DFT results

B3LYP-D4/C-PCM with 12 explicit outer waters run on aqueous [Cu(CH3O3S)(H2O)3], roughly tetrahedral, singlet, ligand bound by 1 sulfuryl O; ligand, in any protonation state: methanesulfonate finished: mean bond length from Cu to the ligand's sulfuryl O = 2.078 Å, mean bond length from Cu to water = 2.201 Å, number of hydrogen bonds donated to the outer waters = 4, number of hydrogen bonds accepted from the outer waters = 5
B3LYP-D4/C-PCM with 12 explicit outer waters run on neutral complex [Cu(S2O3)(H2O)3] in water, square pyramidal, doublet, ligand bound by 1 S and 1 sulfuryl O; ligand, in any protonation state: thiosulfate finished: mean bond length from Cu to the ligand's sulfuryl O = 2.025 Å, mean bond length from Cu to the ligand's S = 2.355 Å, mean bond length from Cu to water = 2.106 Å, number of hydrogen bonds donated to the outer waters = 6, number of hydrogen bonds accepted from the outer waters = 6